Compound & Space group & System & Functional & Remark & Highest Γ-point phonon frequency [cm⁻¹] \\
\hline
RhGa$_{2}$ & I4/mcm & - & HSE06 & doubtful; without LO-TO splitting & 251 \\
antiperovskite Ca$_{3}$SnO & Pm$\bar{3}$m & +1.5% equibiaxial strain in (110) & LDA & without LO-TO splitting & 318 \\
SnSe & P63mc & on the lattice of GeSe & LDA & without LO-TO splitting & 235 \\
Ca2CdIn & P4/mmm & - & PBEsol & without LO-TO splitting & 161 \\